Computed values

| Crystal | Symmetry | Method | Result |
|---|---|---|---|
| Sc5HfAu4 | P4/mmm | hybrid DFT (HSE06) | volume per atom 20.4 Å^3/atom |
| Cd1 In5 Pd2 | Amm2 | MGGAC | electronic DOS in a window of about ±0.2 eV centered on the Fermi energy 0.332 states/eV per atom |